According to r2SCAN meta-GGA, the intrinsic stacking fault on (111) in C in Fd-3m (under 2% compressive biaxial strain in the plane) (remark: not checked against measurements) has a fault energy per unit area of 178 mJ/m². According to r²SCAN+rVV10, wurtzite AlN with Mg on 16.7% of the cation sites and Ta on 8.33% of the cation sites ((0001) film at -1% biaxial strain, one quasi-random Al36Mg8Ta4N48 cell) has a mean BEC of Al perpendicular to c of 2.59 e, a mean c-axis Born effective charge of Al of 2.71 e, a mean BEC of Mg perpendicular to c of 1.82 e, a mean c-axis Born effective charge of Mg of 2.02 e, a mean BEC of Ta perpendicular to c of 3.69 e and a mean c-axis Born effective charge of Ta of 4.18 e. At the HSE06 on r²SCAN geometries level, a Zn atom (bonded to 5 O; 3.90 Å from the defect) at an O vacancy holding one H (charge -1; as H on metal; the missing O was bonded to 2 In and 1 Zn; nearest metals In at 1.6 Å, In at 2.1 Å, In at 2.2 Å, Zn at 2.6 Å and Zn at 3.1 Å) in amorphous mixed oxide of indium, gallium and zinc in the atomic proportions 3:1:1 (remark: such values missed their lab check; a learned potential made the glass; it may ionize in a larger cell; metals trap two of the electrons, and in HSE06 such forms are almost never as stable as charge +1) shows a ⁶⁷Zn NMR quadrupolar coupling parameter C_Q of 24.5 MHz. According to optB88-vdW//rev-vdW-DF2, the reaction Al(iPr-amd)(CH3)* → Al(iPr-amd)* + CH3* on Al/Co-terminated CoAl(110) (iPr-amd: N,N'-diisopropylacetamidinate) (remark: this method puts whole depositions too far uphill) has a ΔEr (each adsorbed species calculated separately) of -0.34 eV. According to ωB97M-V//PBE0-D3(BJ), gaseous CoCp(CO)(SMe2) (remark: a ground state's spin is unsure) has a singlet–triplet gap, E(triplet) − E(singlet) of 11.2 kJ/mol. According to HSE06 hybrid DFT, an O atom (bonded to 2 Si at 1.61 to 1.63 Å with an angle of 137°; 3.0 Å into the amorphous SiO2 from the SiO2/HfO2 interface nearest the channel's lower face) in a stack of HfO2/SiO2 on Si(001) (model 2) (remark: one small model of the interface) has a q_O (IAO, ground state) of -0.92 e. According to CCSD(T)//ωB97X-D3(BJ), electron-induced dipolar dissociation (DD) of an isolated Ru(NH3) molecule into [NH3]⁺ and Ru⁻ (remark: not checked against measurements; a ground state's spin is unsure; an atom's spin-orbit lowering may be too small) has a 0 K thermochemical limit for the reaction of 9.51 eV. At the DD-PBE0 on HSE06 geometries level, the arsenic-carbon pair (As(Si)–C(i)) in diamond cubic Si (q = 0, S = 1/2, approximate Cs symmetry) (remark: sensitive to the k-mesh) shows a total net spin on arsenic atoms of 0.00 electrons, a total net spin on carbon atoms of 0.55 electrons and a total net spin on silicon atoms of 0.45 electrons.